Simulation summary

When Ba2IF3 (space group P-3m1) is calculated with r2SCAN meta-GGA, the main component Vzz of the EFG tensor at Ba is 7.84 ×10²¹ V/m², the EFG asymmetry (Ba) is 0.00, the absolute value of eQV_zz/h at the barium nucleus is 44.8 MHz, the highest pure quadrupole resonance frequency of barium is 22.4 MHz, the main component Vzz of the EFG tensor at I is 6.81 ×10²¹ V/m² and the EFG asymmetry (I) is 0.00.
When KHgP3O9 (space group P212121) is calculated with HSE06 hybrid DFT, the calculated smallest direct gap is 5.06 eV, the calculated fundamental gap including spin–orbit effects is 4.91 eV and the calculated smallest direct gap including spin–orbit coupling (SOC) is 4.99 eV.